Within DFT-PBEsol, tetragonal zirconium dihydride is found to have a Debye temperature ΘD from the average sound velocity of 398.3 K.

Within DFT-PBEsol, AlBNSb [R3m] is found to have a Debye temperature ΘD from the average sound velocity of 465.8 K.

lanthanum scandate [P-6m2] was studied in DFT (LDA), where its Debye temperature ΘD from the average sound velocity equals 391.0 K.

SrGaGeH [P3m1] ((0001) in-plane biaxial strain of +1.5%) was studied in DFT-PBEsol, where its Debye temperature ΘD from the average sound velocity equals 345.6 K.

RuCuAl2 [P4/mmm] was studied in DFT (r2SCAN), where its Debye temperature ΘD from the average sound velocity equals 526.9 K.

TaNbCN [P3m1] was studied in DFT-PBEsol, where its Debye temperature ΘD from the average sound velocity equals 639.8 K.

rhombohedral aluminum carbide [R-3m] (P = 15 GPa) was studied in DFT-PBEsol, where its Debye temperature ΘD from the average sound velocity equals 944.0 K.

ordered Na0.25Li0.75H [Pm-3m] was studied in PET-OMAD-S (machine-learned potential), where its Debye temperature ΘD from the average sound velocity equals 724.8 K.